First-principles data

hexagonal NbS2 (space group P-6m2)
functional: r²SCAN+rVV10
electron affinity of an isolated layer: 6.05 eV
monolayer thickness between outermost atomic centers: 3.12 Å
monolayer strain on release from the crystal: 0.0 %
bulk interlayer spacing: 6.68 Å
nearest atom-pair distance across the interlayer gap: 3.55 Å